Computed values

YScSn (space group P4/nmm, #129), (001) surface plane, 8.1 Å film | BEEF-vdW | E_vac − EF: 3.23 eV
SiO2 (space group Ibam, #72) | HSE06 | calculated VBM–CBM gap: 7.65 eV; vs experiment: SiO2 (phase not stated): band gap 9.0 eV (300 K)
NaMnCl3 (space group R-3, #148), (10-11) surface plane, 5.4 Å film | r2SCAN+rVV10 (remark: doubtful: the result may have an error that comes from the set-up or the analysis) | max. atomic spin moment ms: 4.473 Bohr magnetons
NaBiZr2O6 (space group R3, #146), point defect N_O (4-fold site), 1 in 18 | PBEsol | substitution energy E_sub: 5.18 eV
Sr2CuO3 (space group Immm), B substituting for Cu, 1 in 5 | PBEsol+DMFT | highest long-lived on-site d-electron moment in the paramagnetic (PM) phase: 0.022 Bohr magnetons | largest equal-time local magnetic moment of any d shell: 0.318 Bohr magnetons
MoMnGaC (space group P-3m1), (11-20) surface, 4.4 Å film | PBEsol+DMFT | highest long-lived on-site d-electron moment in the paramagnetic (PM) phase: 3.109 Bohr magnetons | largest equal-time local magnetic moment of any d shell: 3.364 Bohr magnetons
TaNbW2Co8 (space group P3m1), neutral Co vacancy (site 1 of 4), 36-atom cell | r2SCAN | mean outward NN displacement Δr around the defect: -0.073 Å | maximum host-atom displacement Δr_max: 0.083 Å
SrYAgSTe2 (space group Cmcm, #63), (010) surface plane, 7.1 Å film | PBEsol | calculated direct band gap: 0.949 eV
Nb3WSi2C6 (space group P3m1, #156), point defect Sn_Si (site 1 of 2), 1 in 6 | PET-MAD-S 1.6 (machine-learned potential) | substitution energy E_sub: 1.43 eV
InAl3BAs5 (space group R3m), (11-20) surface, 3.9 Å film | HISS | calculated direct band gap: 2.484 eV
RhAuIn4, (101)-cut slab, about 7 Å thick ({111} on the underlying cubic axes), with Tl for the outermost In | HISS+SOC | calculated VBM–CBM gap: 0.00 eV
Be2Ge2PSb2As (space group P1) | PBEsol | bulk modulus K: 69 GPa
TiNiGa (space group P-62m, #189), (10-10) surface plane, 5.8 Å film | PBEsol | calculated VBM–CBM gap: 0.00 eV
Ta2Nb2MoSe10 (space group Cm), Sb substituting for Se (site 8 of 10), 1 in 30 | SOGGA (remark: doubtful: it includes the strain energy of another functional's geometry) | substitution energy E_sub: 1.72 eV
Co2PdSi2 (space group P4/mbm, #127) | r2SCAN+rVV10 | D(E) averaged from about 0.2 eV below to about 0.2 eV above EF: 0.510 states/eV per atom
MgCdTe2 (space group R3m, #160), (11-20) surface plane, 9.2 Å film | r2SCAN | E_surf: 0.32 J/m^2
Rh5Co7 (space group P3m1, #156) | HSE06 (remark: doubtful: it includes the strain energy of another functional's geometry) | formation energy: -0.08 eV/atom
La6GaSb2 (space group P-62m, #189), (10-10) surface plane, 22.1 Å film | HSE06 | calculated VBM–CBM gap: 0.00 eV
Au2AgAlTe4 (space group I-42m), Bi substituting for Au, 1 in 8 | SevenNet-l3i5 (machine-learned potential) | substitution energy E_sub: -0.55 eV
ThNCl (space group P4/nmm, #129), (100) surface plane, 12.1 Å film | PET-MAD-S 1.6 (machine-learned potential) | E_surf: 0.99 J/m^2
Ag2InAlTe4 (space group I-4, #82), point defect Pb_Ag (site 1 of 2), 1 in 10 | HSE06 | calculated maximum gap around the Fermi energy: 1.576 eV | calculated HOMO-LUMO gap: 0.000 eV
Mg2C3 (space group Pnnm), Ta substituting for Mg, 1 in 16 | PBEsol (remark: doubtful) | total spin magnetic moment of the cell: 0.126 Bohr magnetons | max. atomic spin moment ms: 0.025 Bohr magnetons
WCr (space group P4/nmm, #129), (001) surface plane, 12.0 Å film | HSE12s | D(E) averaged from about 0.2 eV below to about 0.2 eV above EF: 0.654 states/eV per atom
Mo3Zn2N (space group P4132), O substituting for N, 1 in 4 | HSE06 (remark: doubtful: it includes the strain energy of another functional's geometry) | substitution energy E_sub: -0.30 eV
NaCrSe2 (space group P-3m1, #164), point defect Ni_Cr, 1 in 9 | PBEsol | substitution energy E_sub: 1.36 eV
Al2Se3 (space group Imm2, #44), (110) surface plane, 7.3 Å film | PBEsol | electron affinity χ: 3.94 eV
ScSbO4 (space group I4_1md, #109), point defect Vac_Sb^0, 24-atom cell, from the pure elements | MS-B86bl (remark: doubtful: it includes the strain energy of another functional's geometry) | E_f: 11.73 eV
Zr2Ni3CuGa2 (space group P3m1), Sn substituting for Ga (next to 3 Cu and 3 Ni), 1 in 8 | HSE06 | D(E) averaged from about 0.4 eV below to about 0.4 eV above EF: 0.410 states/eV per atom
K4CdCl6 (space group R-3c, #167), point defect Vac_K^0 (8-fold site), 44-atom cell | DD-RSH-CAM | total spin magnetic moment of the cell: 1 Bohr magnetons | max. atomic spin moment ms: 0.131 Bohr magnetons
CaTiN2 (space group Pmmn, #59), (100) surface plane, 3.6 Å film | PET-OMAD-S (machine-learned potential) | E_surf: 1.15 J/m^2
NiPt5Al2 (space group I4/mmm) | EAM (force field) | Debye temperature from elastic constants: 281.8 K
Ru4GeSi3 (space group P4/mmm), (110) surface, 10.4 Å film | r2SCAN | E_surf: 1.56 J/m^2